Computed values

formula & symmetry & case & theory & remark & result \\
\hline
Mo (molybdenum) & Im$\bar{3}$m & ordered Ge-for-Mo substitution (1 per 16 Mo sites), neutral Mo15Ge cell of symmetry Pm-3m, in tension along [100], other stresses relaxed & PBEsol & - & true tensile stress σ at ε = 1% 3.25 GPa; true tensile stress σ at ε = 2.5% 7.75 GPa; true tensile stress σ at ε = 5% 14.3 GPa; true tensile stress σ at ε = 7.5% 19.3 GPa; true tensile stress σ at ε = 10% 22.9 GPa; true tensile stress σ at ε = 12.5% 24.4 GPa \\
(110)-oriented silicon with hydrogen surface termination outside the reaction site & - & band of the Si-H stretch of SiH bonded to Ge and two Si (one mode per cell) at the reacting site after the step SiHCl3(g) → SiHCl2* + Cl* (at two bonded surface atoms (bare Ge and bare Ge)), 1.3 nm² cell & rev-vdW-DF2 & the product may have lower forms & harmonic vibrational frequency 2106 cm-1 \\
amorphous In-Ga-Zn oxide (In:Ga:Zn = 3:2:1) & - & In atom (bonded to 5 O at 2.03 to 2.29 Å), defect-free, quenched sample 6 & r2SCAN with semicore states & such values missed their lab check, which had only other elements; a learned potential made the glass & ¹¹⁵In quadrupolar coupling constant C_Q 175 MHz \\
monoclinic HfO2 & P21/c & La on Hf's site next to a vacancy of O, in its lowest form at each charge & HSE06 & not checked against measurements & relaxation volume in charge state +1 with the Fermi level at the valence band maximum 8.4 Å3; V$_{rel}$ (q = +1, E$_F$ = CBM) 8.4 Å3; dΔE_f/dε for (001) in-plane biaxial strain (positive in tension), q = +1, ε$_F$ = 0 at the VBM -130 meV/%; dE_f/dε (uniaxial stress ∥ [100], tensile ε > 0, q = +1, E$_F$ = E$_{VBM}$) -7 meV/% \\
TiSi2 & P6222 & C40 structure, in tension along [2-1-10], other stresses relaxed & r2SCAN & - & [0001] lateral strain at a longitudinal tensile strain of 1% -0.1 %; [0001] lateral strain at a longitudinal tensile strain of 2.5% -0.2 %; [0001] lateral strain at a longitudinal tensile strain of 5% -0.5 %; [0001] lateral strain at a longitudinal tensile strain of 7.5% -0.7 %; [0001] lateral strain at a longitudinal tensile strain of 10% -1.0 %; [0001] lateral strain at a longitudinal tensile strain of 12.5% -1.3 % \\
CHCOH* → CCOH* + H* step on a η2-CuAl(001) slab with Al/Cu termination, Miller indices referred to axes b < c < a & - & - & optB88-vdW//rev-vdW-DF2 & not checked against measurements & ΔE of reaction with adsorbates at infinite separation 0.48 eV \\
amorphous La2Si2O7 & - & reaction Si-O + HBr → Si-Br + H-O of one molecule with one Si-O bond, at one 1.66 Å bond picked as typical, with the attacked Si bonded to 4 O, and the leaving O to 2 Si at an angle of 118° to the bond & rev-vdW-DF2 on r2SCAN+rVV10 geometries & not checked against measurements; a learned potential made the glass; other bonds change too; the search is unsure in glasses with a metal & energy of the unreacted molecule adjacent to the bond vs. the isolated molecule and guest-free glass 2.02 eV \\
H at an interstitial site in amorphous In-Al-Zn oxide (In:Al:Zn = 3:1:2 at. ratio) & - & 154-atom sample no. 6, Fermi level at the conduction band minimum, against ½H2 & HISS & a learned potential made the glass; the activation energy is too high, to judge by measurements on In-Ga-Zn oxides & sum of the lowest formation energy and the long-range migration barrier, charge +1 0.55 eV \\
N replacing O near the interface of an amorphous Al$_2$O$_3$ layer on amorphous InGaZn$_4$O$_7$ & - & 2.2 Å into the amorphous InGaZn4O7 from interface 1, at a site bonded to 4 Zn, Fermi level at the VBM of amorphous InGaZn4O7, against N2 molecules and O2 molecules & HSE06 & one site in one model; not checked against measurements & E^f (q = +1) 4.03 eV; E^f (q = 0) 4.71 eV; E^f (q = -1) 6.47 eV \\
HfZrO$_4$ (hafnium zirconate) & Cmmm & Sr substituting for Zr (Sr$_{\mathrm{Zr}}$) & r2SCAN & - & Bader charge on Sr for defect charge state q = 0 1.58 e; Bader charge on Sr for defect charge state q = -2 1.59 e \\
amorphous indium gallium zinc oxide with an atomic ratio of In:Ga:Zn = 5:1:6 & - & O atom (bonded to 2 In and 2 Zn; 2.86 Å from the defect) at an O vacancy with one H 3.2 Å away (charge -1; as H on metal; the missing O was bonded to 1 In, 1 Ga and 1 Zn; the metals nearest to the vacant site are In at 1.7 Å, In at 2.0 Å, In at 2.3 Å, Zn at 2.3 Å and Zn at 3.7 Å) & r2SCAN & such values missed their lab check; a learned potential made the glass; the structure isn't a minimum in HSE06; metals trap two of the electrons, and in HSE06 such forms are almost never as stable as charge +1 & nuclear quadrupole coupling constant C_Q of ¹⁷O 4.55 MHz; asymmetry parameter η of the electric field gradient tensor 0.37 \\
(101) surface of α-cristobalite SiO$_2$ with 4.9 Q³ silanols per nm² & - & reaction O-Ti(OMe)3* + H2O → O-Ti(OH)(OMe)2* + MeOH (co-reactant's ligand exchange; following O-H* + Ti(OMe)4 → O-Ti(OMe)3* + MeOH; the grafted Ti is bonded to one O and one OH of the surface), 1.63 nm² cell & HSE06-D3(BJ)//r2SCAN+rVV10 with a ωB97M-V cluster correction & not checked against measurements & E$_{ads}$ before reaction (negative = bound) -0.74 eV; reaction energy with reactants and products at infinite separation 0.12 eV; energy of the adsorbed products relative to the separated reactants, prior to desorption -0.59 eV; ΔE for desorption of the volatile product 0.71 eV \\
SiI3N(CH3)2 adsorbed on Si-terminated HfSi(210) (axes b < c < a) & - & - & r2SCAN+rVV10//rev-vdW-DF2 & the same calculation in rev-vdW-DF2 missed its lab check on binding energies; an adsorbate has partly split; some starts fell apart, so it may be short-lived & harmonic Gibbs free energy of adsorption at 10 Pa and 200 °C -1.09 eV; harmonic Gibbs free energy of adsorption at 10 Pa and 300 °C -0.81 eV; harmonic Gibbs free energy of adsorption at 10 Pa and 400 °C -0.54 eV \\
w-Al$_{0.67}$Sc$_{0.33}$N(0001) capacitor (Mo(110) electrodes, shorted, V = 0) & - & 8 cation planes thick, ordered alloy with zigzag chains of the rarer cation, bcc Mo strained to fit the film, single domain, with 1/3 O added for each outermost cation at its top interface & r2SCAN+rVV10 & not checked against measurements; an interface reacted; such voltages were far off in lab checks, mostly with the wrong sign & internal bias voltage at zero displacement field (top minus bottom electron barrier height) 0.14 V \\
the gas-phase insertion Sn(CH3)4 + SiF2 → Sn(SiF2CH3)(CH3)3 & - & - & transition-state theory with Eckart tunneling on PW6B95-D3(BJ)//ωB97X-D3(BJ) & the same calculation in ωB97M-V missed its lab check on rates; may be far slower at low pressure & log10 of the high-pressure-limit rate constant (cm³ molecule⁻¹ s⁻¹) at 100 °C -24.3; log10 of the high-pressure-limit rate constant (cm³ molecule⁻¹ s⁻¹) at 200 °C -22.2; log10 of the high-pressure-limit rate constant (cm³ molecule⁻¹ s⁻¹) at 300 °C -20.7; log10 of the high-pressure-limit rate constant (cm³ molecule⁻¹ s⁻¹) at 400 °C -19.7 \\
amorphous phase of InGaZnO$_4$ (3 K/ps quench) & - & O atom (neighbours Ga at 1.88 Å (which has 4 O), Ga at 2.03 Å (5 O), In at 2.12 Å (5 O); 2.09 Å from the defect) at an O vacancy (charge +2; the missing O was bonded to 1 In, 1 Ga and 2 Zn; nearest metals Ga at 1.9 Å, In at 2.1 Å, Zn at 2.5 Å, Zn at 2.5 Å and In at 3.7 Å) & r2SCAN with a full core hole & such values missed their lab check; a learned potential made the glass & O K-edge absorption onset shift relative to the same atom without the defect -0.28 eV; defect-induced shift of the same atom's O K-edge absorption centroid 0.05 eV \\